First-principles data

hexagonal InGaO3 (P6_3/mmc), point defect V_Ga^0, periodic cell with 30 atoms by PBEsol -> mean outward relaxation of the nearest neighbours around the defect 0.110 Å, largest displacement of a host atom 0.118 Å
tin carbide (P6_3mc), point defect N_C (site 2 of 2), x_N = 6.25% by r2SCAN -> length of lattice vector a 3.572 Å, unit-cell parameter c 11.68 Å, average distance from the dopant site to its 4 nearest neighbors 2.204 Å, per-atom volume change ΔV/V0 0.264 %
(001)-oriented InGaS3 surface (C2/m), 14.0 Å slab by r2SCAN -> γ_surf 0.76 J m-2
aluminum chloride (C2/m), ultrathin sheet, 1-layer-thick film by r²SCAN+D3(BJ) -> electron affinity 1.97 eV
(010)-oriented MnP-type palladium monosilicide surface (Pnma), 5.2 Å slab by PBEsol -> work function φ 4.65 eV
LiAlC (F-43m) by PBEsol (remark: doubtful) -> mean electronic dielectric constant ε∞ 7.330, zero-frequency electronic refractive index (directional average) 2.708
AuCu3-type ScPd3, point defect Al_Pd, 1/24 substitution by PBEsol -> length of lattice vector a 3.943 Å, average distance from the dopant site to its 12 nearest neighbors 2.779 Å, per-atom volume change ΔV/V0 -0.034 %
pyrargyrite Ag3SbS3 (R3c), neutral Sb vacancy, 28-atom cell, from the pure elements by PBEsol -> E_f 2.64 eV
Ta3TiC4 (Pm-3m), point defect Nb_Ti, 1/4 substitution by r2SCAN (remark: doubtful) -> density of states within about 0.4 eV of the Fermi energy 0.325 states/eV per atom
MoSTe, sheet by PBEsol (remark: doubtful) -> electron affinity 4.90 eV
TaNb3N4 (C2) by r2SCAN -> E_form -1.34 eV per atom
Ga2AsN (P-4m2), point defect Sb_N, 1/8 substitution by PBEsol -> length of lattice vector a 3.671 Å, unit-cell parameter c 5.147 Å, average distance from the dopant site to its 4 nearest neighbors 2.633 Å, per-atom volume change ΔV/V0 5.677 %
(10-10)-oriented Cu2InGaO4 surface (P-3m1), 8.2 Å slab by PBEsol -> VBM depth below vacuum 5.03 eV
BiScSTe2 (R3m), ultrathin sheet, 1-layer-thick film by r²SCAN+rVV10 -> cleavage energy 0.44 J m-2
(100)-oriented B19 WIr surface (Pmma), 6.7 Å slab by WC -> work function φ 5.21 eV
SnSi4C (P3m1), with -1.6% equibiaxial strain parallel to (0001) in the ordered crystal's frame by PBEsol -> density of states within about 0.4 eV of the Fermi energy 0.268 states/eV per atom
Na4HgP2 (R-3m), C substituting for P, 1 in 8 by PBEsol -> substitution energy E_sub 4.54 eV
InGaBi2 (P-4m2), (001) surface, 14.3 Å film by vdW-DF-cx (remark: doubtful: it includes the strain energy of another functional's geometry) -> γ_surf 0.44 J m-2
Pb5SeTe4 (Fmmm), point defect Ag_Pb (next to 4 Se and 2 Te), 1/15 substitution by PET-OMat-S (machine-learned potential) (remark: doubtful) -> substitution energy E_sub 1.16 eV
Pb3SSeTe (I4mm), (100) surface, 8.7 Å film by PBE -> VBM depth below vacuum 4.57 eV
cristobalite-type boron arsenate (I-4), point defect V_As^0, periodic cell with 30 atoms by PBE -> theoretical max. energy gap near EF 2.679 eV, theoretical electronic gap between occupied and empty levels 0.000 eV
delafossite PdCoO2 (R-3m), point defect Cu_Co, 1/7 substitution by PBE -> length of lattice vector a 2.879 Å, unit-cell parameter c 17.86 Å, average distance from the dopant site to its 6 nearest neighbors 1.993 Å, per-atom volume change ΔV/V0 1.290 %
Ga4SbAs3 (P-43m) by PBEsol -> energy of mixing ΔE_mix (reference states: GaSb and GaAs, both in space group F-43m) 22.45 meV atom⁻¹
Pd5Ni (P-3m1) by PBE -> V/N 14.7 Å³/atom
hexagonal La2O3 (P-3m1), (0001) surface, 6.2 Å film by PBEsol -> theoretical Eg^dir 4.008 eV; vs experiment: La2O3 (C-form, Ia-3): optical gap 5.6 eV (film, onset of strong absorption, UV absorption edge)
TaSTe (P-6m2) by LDA (remark: doubtful) -> density of states within about 0.4 eV of the Fermi energy 0.788 states/eV per atom
chalcopyrite magnesium silicon phosphide (I-42d), point defect In_Si, x_In = 25% by PBE0 (remark: doubtful) -> M_tot per cell 0.112 μB, maximum spin magnetic moment on a single atom 0.012 μB
TaNb2CN2 (Imm2), (010) surface, 6.6 Å film by r2SCAN -> density of states within about 0.2 eV of the Fermi energy 0.538 states/eV per atom
PtCoO2 (R-3m), (11-20) surface, 4.3 Å film by PBE -> work function φ 4.78 eV
Bi2O2BrCl (Imma) by r²SCAN+D3(BJ) -> length of lattice vector a 5.518 Å, unit cell dimension b 5.526 Å, unit-cell parameter c 15.63 Å, mass per unit volume 7.876 g/cm^3, mean nearest-neighbor separation 2.585 Å, mean spacing of neighbouring layers 7.817 Å
α-silver(II) fluoride, ultrathin sheet, N = 2 layers by PBEsol+D3(BJ) -> work function φ 6.77 eV
indium oxide (C2/m) by PBEsol -> E_form -1.60 eV per atom; vs experiment: In2O3 (cubic, Ia-3): formation enthalpy -925.79 kJ/mol (298.15 K)